gas-phase ion-pair formation e⁻ + GaCl2(OiPr) → GaCl(OiPr)⁺ + Cl⁻ + e⁻ / ωB97M-V//ωB97X-D3(BJ) (remark: not checked against measurements) / thermochemical threshold at 0 K 8.06 eV
gas-phase ion-pair formation e⁻ + SiH3Me → SiH2Me⁺ + H⁻ + e⁻ / CCSD(T)//ωB97X-D3(BJ) (remark: not checked against measurements) / thermochemical threshold at 0 K 10.57 eV